Computed values

With rev-vdW-DF2, we obtain for rhombohedral Ag2MoBr6 [No. 148] a density of states within about 0.2 eV of the Fermi level of 0.522 states/eV per atom, a spin polarisation near the Fermi level of 99.86 % and a largest spin moment on one atom of 1.776 μB.
Calculations on CoNi6Sb [P4/mmm] (+1% biaxial strain in the (110) plane) with DFT-PBEsol yield a density of states within about 0.2 eV of the Fermi level of 1.286 states/eV per atom, a spin polarisation near the Fermi level of -71.41 %, a largest spin moment on one atom of 1.842 μB, an energy relative to the unstrained cell of 2.317 meV/atom and a mean in-plane stress, positive in tension of 3.354 GPa.